Calculated properties

Ga2TeSe, sheet; PET-MAD-S 1.6 (machine-learned potential); lowest zone-centre optic mode frequency (negative when imaginary): 49.92 1/cm
AsIn₄P₃ [Amm2, #38], +1% [001] uniaxial strain; HSE06@PBE; calculated Eg (direct): 1.013 eV
NaSr2SiI [P4mm], -2% uniaxial strain along [001]; PET-OMat-S (machine-learned potential); mean atomic volume: 43.2 Å^3/atom
Mo₄SSe₇ [Pm, #6], ε_biax = +1.5% in the (001) plane; r²SCAN+D3(BJ); longest S bond length in the first coordination shell: 2.425 Å; strain component in the direction normal to (001): -0.633 %
rock-salt calcium selenide [Fm3̄m, #225]; DFT (PBE); mean atomic volume: 26.4 Å^3/atom
strontium aluminum niobate [P4/mmm, #123]; PBE+rVV10L (remark: doubtful: it includes the strain energy of another functional's geometry); formation enthalpy: -2.98 eV/atom
NbS₃SeW [P3m1, #156]; DFT-LDA; mean atomic volume: 18.2 Å^3/atom
AuMn₂Zn [P4/mmm, #123]; DFT (PBEsol); formation enthalpy: 0.07 eV/atom
HfS₆SnTa [P3m1, #156], P = 4 GPa; DFT-LDA; electronic DOS in a window of about ±0.2 eV centered on the Fermi energy: 0.249 states/eV per atom
Mo₃Ta [Cmmm, #65]; DFT (PBE); crystallographic density Dx: 11.90 g/cm^3; mean NN distance: 2.730 Å; lattice constant a: 3.196 Å; b-axis length: 4.559 Å; c: 8.980 Å; ⟨dNN⟩ (Ta site, 8-fold coordination): 2.792 Å
Hf₇Si₈Ta [Pmmm, #47]; DFT (r2SCAN); formation enthalpy: -0.41 eV/atom
As₃Ga₂In₃P₂ [R3m, #160], P = 1 GPa; DFT (PBEsol); mean atomic volume: 24.5 Å^3/atom